Computed values

Compound & Symmetry & System & Method & Computed energy gap [eV] \\
\hline
Cd4ZnS4Te(100) surface & I-4m2 & 4.1 Å film & HSE06 & 2.23 \\
Cd2Zn3Se5(100) surface & I-4m2 & 8.2 Å film & HSE06 & 2.44 \\
Nb2MnPd(110) surface & P4/mmm & 8.1 Å film & HSE03 & 0.00 \\
Al2PSb(110) surface & I-42d & 10.3 Å film & HSE12 & 1.52 \\